DFT results

Compound & Symmetry & Case & Functional & Remark & net magnetic moment μ [Bohr magnetons per atom] \\
\hline
CrFe$_3$Sb$_4$ & P$\bar{3}$m1 & - & PBEsol & - & 0.65 \\
Pt2Ni & I4/mmm & - & HSEsol & - & 0.57 \\
MnFe$_7$(100) slab & I4/mmm & 3.9 Å film & PBEsol+SOC & doubtful & 2.41 \\
Co$_3$Si & Pmmn & - & HSE06 & - & 1.22 \\
manganese aluminum (MnAl) & P4/mmm & (101) surface plane, 8.5 Å film & HSE06 & - & 1.77 \\
CaMnF$_6$(100) slab & C2/m & 11.7 Å film & r2SCAN & - & 0.38 \\
CoPt$_2$Ni(10$\bar{1}$0) slab & R$\bar{3}$m & 7.7 Å film & PBEsol & - & 0.83 \\
NaMoIn2F6 & P4/mmm & - & LDA & - & 0.30 \\